When MnPdCuGe2 (I-4m2) is calculated with DFT (PBEsol), the calculated band gap is 0.00 eV.

When SnLa3O (Pm-3m, No. 221) is calculated with DFT (PBEsol), the Poisson's ratio (Hill average) is 0.283, the longitudinal speed of sound in a polycrystal is 4.222 km/s, the transverse speed of sound in a polycrystal is 2.323 km/s and the elastic Debye temperature is 264.4 K.

When MoW4Ta (Cmm2, No. 35) is calculated with DFT (PBEsol), the density of states within about 0.2 eV of the Fermi level is 0.420 states/eV per atom, the shear modulus (Hill average) is 136.3 GPa, the Young's modulus (Hill average) is 354.4 GPa, the Drude plasma energy (mean over directions) is 6.765 eV, the resistivity times mean free path, ρλ (mean over directions) is 9.266 10⁻¹⁶ Ω m² and the Poisson's ratio (Hill average) is 0.300.

We ran r²SCAN+rVV10 on Zr6BSi2 (P-62m, No. 189) and found that its calculated band gap is 0.00 eV.

When Al5NbTaTi (P4/mmm, No. 123) is calculated with PET-OMat-S (machine-learned potential), the volume is 16.4 Å³ per atom.

We ran MACE-MPA-0 (machine-learned potential) on HgCdMg2Se4 (I-4, No. 82) and found that its transverse speed of sound in a polycrystal is 1.772 km/s and its elastic Debye temperature is 193.0 K.

We ran DFT (PBEsol) on Ge3CO8 (C2, No. 5) and found that its calculated smallest direct gap is 3.956 eV.

When ScCaAgF6 (P3, No. 143) is calculated with hybrid DFT (HSE06), the volume is 11.9 Å³ per atom.